Q: What does r²SCAN+rVV10 give for C₅H₄CuN₂O₄ (P2₁/c, no. 14)?
A: The elastic constant (C44) is 8.2 GPa, the elastic constant (C55) is 7.7 GPa, the elastic constant (C66) is 18.1 GPa, the elastic constant (C15) is 0.7 GPa, the elastic constant (C25) is -4.6 GPa and the elastic constant (C35) is 0.6 GPa.